bare TiN(100), reaction Ru(EtCp)2 → C14H17Ru* + H* (by C-H scission, on the surface's metal atoms; Ru(EtCp)2 = bis(ethylcyclopentadienyl)ruthenium) at a full inhibitor layer of octylphosphonic acid (bound by OctPO3H2 → PC8H18O3* + ½ H2; 5.0 per nm²), 1.78 nm² cell; rev-vdW-DF2//r²SCAN+rVV10 (remark: not checked against measurements; from a constrained structure, not a true saddle; its electronic state is in doubt); ETS − EIS, with the adsorbed state as initial state (IS): 3.65 eV
dimerized Si(100)-(2×1) surface saturated with one Cl atom per dimer atom, reaction SnCl4 → SnCl3* + Cl* (opening one of the surface's Si-Si bonds), supercell area of 1.18 nm²; r²SCAN+rVV10 (remark: this method missed its lab check on barriers; an approximate top, which may be no true saddle; its electronic state is in doubt); ETS − EIS, with the adsorbed state as initial state (IS): 2.04 eV; ETS relative to the separated reactants: 1.71 eV
dimerized Ge(100)-(2×1) surface saturated with one H atom per dimer atom, reaction Ge-H* + MoO2Cl2 → Ge-(MoO2Cl2·H)*, supercell area of 1.28 nm²; rev-vdW-DF2//r²SCAN+rVV10 (remark: r2SCAN+rVV10 missed its lab check on barriers); ETS − EIS, with the adsorbed state as initial state (IS): 0.71 eV; ETS relative to the separated reactants: 0.33 eV
hydroxylated monoclinic ZrO2(-111), with 4.5 bridging OH per nm², carrying the product of Ru(chd)(CO)3 → Ru(chd)(CO)2* + CO, reaction Ru(chd)(CO)2* + H2 → Ru(chd)(CO)(H2)* + CO, 1.33 nm² cell; ωB97M-V//r²SCAN+rVV10 (remark: not checked against measurements); ETS − EIS, with the adsorbed state as initial state (IS): 1.21 eV; ETS relative to the separated reactants: 1.07 eV; reaction energy before product desorption, relative to the separated reactants: 0.68 eV; reaction energy from the separated reactants to the separated products: 0.97 eV; product desorption energy: 0.29 eV
amorphous SiO₂ surface with 4.1 F atoms per nm², reaction Ru(PhEt)(Et-chd) → Ru(PhEt)* + Et-chd (Ru(PhEt)(Et-chd) = (1-ethyl-1,4-cyclohexadiene)(ethylbenzene)ruthenium), supercell area of 1.45 nm²; optB88-vdW//r²SCAN+rVV10 (remark: r2SCAN+rVV10 missed its lab check on barriers; a higher saddle may lie on the way; a lower path may exist; a structure isn't fully relaxed; an unconfirmed saddle; crowded by its periodic images; one patch of a glass that a learned potential made; the slab has a lower form); ETS − EIS, with the adsorbed state as initial state (IS): 2.03 eV
hydroxylated (1̄11) surface of monoclinic HfO₂ with terminal and bridging OH coverages of 2.3 and 2.3 nm⁻², respectively, reaction BuSH → SBu* + H* (by S-H scission; BuSH = butanethiol), supercell area of 1.31 nm²; rev-vdW-DF2//r²SCAN+rVV10 (remark: r2SCAN+rVV10 missed its lab check on barriers); ETS − EIS, with the adsorbed state as initial state (IS): 0.10 eV; ETS relative to the separated reactants: -0.97 eV
bare Mo(110), reaction [C8H17O3P]H* + MoCl5 → [C8H17O3P]MoCl4* + HCl at a full inhibitor layer of octylphosphonic acid (bound by OctPO3H2 → PC8H18O3* + ½ H2; 5.9 per nm²), 1.54 nm² cell; rev-vdW-DF2//r²SCAN+rVV10 (remark: not checked against measurements; from a constrained structure, not a true saddle; the adsorbed precursor is ionized, so this holds only at about one per cell); ETS − EIS, with the adsorbed state as initial state (IS): 8.11 eV
uncovered cubic TaN(100) in a distorted form, reaction RuCpEt(CO)2 → Ru(C5H5)(CO)2* + Et* (RuCpEt(CO)2 = dicarbonyl(cyclopentadienyl)(ethyl)ruthenium), supercell area of 1.54 nm²; RPBE//r²SCAN+rVV10 (remark: r2SCAN+rVV10 missed its lab check on barriers; a structure isn't fully relaxed; its electronic state is in doubt; the ideal slab's distortion is peculiar to this cell); ETS − EIS, with the adsorbed state as initial state (IS): 0.71 eV; ETS relative to the separated reactants: 0.18 eV
pristine Cu(111), reaction C6H5S* + H2O → PhSH + OH* at a full inhibitor layer of benzenethiol (bound by PhSH → C6H5S* + ½ H2; 5.4 per nm²), supercell area of 1.48 nm²; r²SCAN+rVV10 (remark: this method missed its lab check on layers' densities and losses; includes a rearrangement of the surface); ETS − EIS, with the adsorbed state as initial state (IS): 0.74 eV
Si₀.₅Ge₀.₅(100) with Si–Ge dimers each carrying OH on the Si and H on the Ge, the OH alternating sides along the row, reaction MoCl5 → MoCl4* + Cl* (opening one of the surface's Si-Ge bonds), supercell area of 1.22 nm²; rev-vdW-DF2//r²SCAN+rVV10 (remark: r2SCAN+rVV10 missed its lab check on barriers; one random arrangement of the alloy); ETS − EIS, with the adsorbed state as initial state (IS): 1.09 eV; ETS relative to the separated reactants: -0.37 eV
β-Si3N4(0001) with 6.0 OH and 6.0 NH per nm², carrying the product of O-H* + Ru(cymene)(chd) → O-Ru(cymene)(chd·H)*, reaction Ru(cymene)(chd·H)* + H2 → Ru(chd·H)(H2)* + cymene, supercell area of 1.50 nm²; r²SCAN+rVV10 (remark: not checked against measurements; a lower path may exist; from a constrained structure, not a true saddle; the slab has a lower form); ETS − EIS, with the adsorbed state as initial state (IS): 1.51 eV; ETS relative to the separated reactants: 1.43 eV
pristine Co(0001), reaction MoCl5 → MoCl5* (between the inhibitors) at a full inhibitor layer of butanal (bound by butanal → C4H7O* + ½ H2; 6.1 per nm²), less one molecule per cell,, supercell area of 1.47 nm²; r²SCAN+rVV10 (remark: not checked against measurements; the adsorbed precursor is ionized, so this holds only at about one per cell; the inhibitors move aside, over an unknown barrier; the reference layer relaxed to a lower form; the top may be a constrained point on the way into the layer); ETS − EIS, with the adsorbed state as initial state (IS): 0.44 eV
pristine W(110), reaction C6H9* + H2O → BuCCH + OH* at a full inhibitor layer of 1-hexyne (bound by BuCCH → C6H9* + ½ H2; 5.4 per nm²), supercell area of 1.48 nm²; optB88-vdW//r²SCAN+rVV10 (remark: r2SCAN+rVV10 missed its lab check on layers' densities and losses); ETS − EIS, with the adsorbed state as initial state (IS): 0.44 eV; ETS relative to the separated reactants: 0.05 eV; reaction energy before product desorption, relative to the separated reactants: -1.50 eV; reaction energy from the separated reactants to the separated products: 2.65 eV; product desorption energy: 4.15 eV
pristine Ru(0001), reaction C5H7N2* + H2 → IMe + H* at a full inhibitor layer of 1,3-dimethylimidazol-2-ylidene (bound by IMe → C5H7N2* + ½ H2; 3.8 per nm²), supercell area of 1.57 nm²; optB88-vdW//r²SCAN+rVV10 (remark: r2SCAN+rVV10 missed its lab check on layers' densities and losses; a barrierless path may exist; the saddle may be that of another motion); ETS − EIS, with the adsorbed state as initial state (IS): 0.54 eV; ETS relative to the separated reactants: 0.45 eV; largest on-path barrier, referenced to a local minimum along the path: 0.60 eV
amorphous WO3 with 4.1 OH per nm² (a model of tungsten's native oxide), carrying the product of O-H* + Ru(acac)2(CO)2 → O-Ru(acac)(CO)2* + Hacac, reaction Ru(acac)(CO)2* + H2 → RuH(CO)2* + Hacac, supercell area of 1.46 nm²; HSE06-D3(BJ)//r²SCAN+rVV10 (remark: not checked against measurements; a lower path may exist; one patch of a glass that a learned potential made; the precursor's own reaction is doubtful); ETS − EIS, with the adsorbed state as initial state (IS): 1.41 eV; ETS relative to the separated reactants: 1.21 eV
bare C54-TiSi2(001), reaction C2H5O* + H2O → EtOH + OH* at a full inhibitor layer of ethanol (bound by EtOH → C2H5O* + H*; 5.1 per nm²), 1.57 nm² cell; r²SCAN+rVV10 (remark: this method missed its lab check on layers' densities and losses; a barrierless path may exist; the reference surface relaxed to a lower form; the saddle may be that of another motion; the slab has a lower form; the surface rearranged as it relaxed); ETS − EIS, with the adsorbed state as initial state (IS): 0.17 eV; ETS relative to the separated reactants: -0.30 eV